Simulation summary

Formula, Symmetry, System, Theory, Remark, Result
amorphous HfO2 with 6.7 OH per nm², -, "Cl atom (in ClMoO2; bonded to Mo; accepting an H bond from O) of the adsorbed product of the step O-H* + MoO2Cl2 → O-MoO2Cl* + HCl, coverage 0.84 per nm²", PBEsol ΔSCF on r2SCAN+rVV10 geometries, "its lab check passed, but had no case like this; one small patch, and a learned potential made the glass; the product may have lower forms", "Cl 2p3/2 core ionization energy (relative to the vacuum level of the surface with no adsorbate, calibrated using one experimental peak) 203.25 eV"
an interstitial O2 molecule in amorphous In-Ga-Zn oxide (In:Ga:Zn = 1:1:4), -, "at a site beside a void where it rests at charge 0 as a triplet O2 molecule, with O bonded to no metal, and O bonded to Zn at 2.30 Å, Fermi level at the conduction band minimum, against O2 gas", DD-PBE0, "a learned potential made the glass; not checked against measurements, and a related check on crystals missed; without dispersion; one site in one model", formation energy of the defect in the -1 charge state 0.10 eV
orthorhombic Ni1 O1 Zr3, Cmcm, "at the r2SCAN equilibrium geometry, lattice constants ordered a < c < b", HSE06 + Boltzmann transport with a constant relaxation time, the same calculation in r2SCAN missed its lab check on Hall coefficients for a constant mean free path; a component's sign depends on the scattering that is assumed, "ordinary RH at 295 K (H ∥ a, low-field limit, negative if electron-like) -2.71 ×10⁻¹⁰ m³/C; ordinary Hall coefficient for B ∥ b and ωcτ ≪ 1 at 295 K (RH < 0 for electrons) -1.42 ×10⁻¹⁰ m³/C; low-field ordinary Hall coefficient RH at 295 K for B ∥ c -1.43 ×10⁻¹⁰ m³/C; orientationally averaged weak-field ordinary Hall coefficient at 295 K -1.85 ×10⁻¹⁰ m³/C"
LaF₃ (0001), -, "reaction La(hfac)* + 2 F* → La vacancy + LaF2(hfac)(g) at a top La atom (originally bonded to 9 F), 1.33 nm² slab cell", rev-vdW-DF2//r2SCAN+rVV10, not checked against measurements, E_des of the etch product 5.07 eV
the Σ57 (445)[1-10] symmetric tilt grain boundary in fcc Al, -, -, DFT-r2SCAN, not checked against measurements, work of separation per unit area 1.50 J m-2
3-layer stack of α-In2Se3 (fourfold side down) in AbBcA CbBaC AbBcA stacking, -, "atomic planes listed from the bottom, A/B/C for anions and a/b/c for cations", optB86b-vdW, not checked against measurements, lattice const. (fixed to the 1L value) 4.047 Å
gaseous GaMe(OSiH3)⁺, -, "singlet, cation of: methyl(siloxo)gallium", ωB97X-D3(BJ), -, Ga partial atomic charge (Hirshfeld) 0.94 e; net Hirshfeld charge on the Me ligand 0.13 e; Hirshfeld charge on the siloxo ligand -0.07 e
pair of neutral Rb and Bi atoms in vacuum, -, "state: lowest found, energy reference: free atoms", scalar-relativistic r2SCAN, "not checked against measurements; lacks spin-orbit coupling, which matters here", pair interaction energy at an interatomic distance of 1.1 Å 191.9 eV; pair interaction energy at an interatomic distance of 1.2 Å 130.4 eV; pair interaction energy at an interatomic distance of 1.3 Å 90.01 eV; pair interaction energy at an interatomic distance of 1.4 Å 62.71 eV; pair interaction energy at an interatomic distance of 1.5 Å 43.91 eV; pair interaction energy at an interatomic distance of 1.6 Å 30.82 eV